First-principles data

Task: estimate the PBE+D3(BJ) result for HfPtSSe3 (Cm, no. 8).
Answer: hole conductivity effective mass (directional harmonic mean) 0.528 m₀, VRH shear modulus G 21.61 GPa, VRH Young's modulus 55.65 GPa and Hill-averaged Poisson ratio 0.287

Q: What does GGA-PBEsol give for K8Sn3SiO12 (Pm, no. 6)?
A: The hole conductivity effective mass (directional harmonic mean) is 3.260 m₀.

Task: estimate the r²SCAN+rVV10 result for 2H-tin(IV) sulfide (P-3m1, no. 164).
Answer: hole conductivity effective mass (directional harmonic mean) 0.881 m₀

Task: estimate the r²SCAN result for Al3InSb3As (R3m, no. 160).
Answer: hole conductivity effective mass (directional harmonic mean) 0.193 m₀

Task: estimate the r²SCAN result for ordered Sc0.6Al0.4N (I4/mmm, no. 139).
Answer: hole conductivity effective mass (directional harmonic mean) 0.346 m₀

Q: What does DFT-LDA give for a 2D sheet of rhombohedral tungsten disulphide (4-layer)?
A: The hole conductivity effective mass (directional harmonic mean) is 0.585 m₀.

Task: estimate the PBE+D3 result for t-barium tin tetrafluoride (remark: doubtful).
Answer: hole conductivity effective mass (directional harmonic mean) 2.442 m₀

Task: estimate the r²SCAN result for SiC2O6 (C222, no. 21) (remark: doubtful).
Answer: hole conductivity effective mass (directional harmonic mean) 2.401 m₀

Q: What does mBJ give for InPN2O (Cm, no. 8)?
A: The hole conductivity effective mass (directional harmonic mean) is 2.946 m₀.

Task: estimate the r²SCAN result for BaSnHfZrO6 (Fmm2, no. 42) (remark: doubtful).
Answer: hole conductivity effective mass (directional harmonic mean) 2.056 m₀

Task: estimate the r²SCAN result for Al4Ga2NP2As3 (Cm, no. 8).
Answer: hole conductivity effective mass (directional harmonic mean) 0.282 m₀ and excess enthalpy over a mechanical mixture of Cm Ga6NP2As3 and Cm Al6NP2As3 8.266 meV/atom

Task: estimate the GGA-PBE result for NaLi3C2O6 (C2/m, no. 12) (remark: doubtful).
Answer: hole conductivity effective mass (directional harmonic mean) 2.719 m₀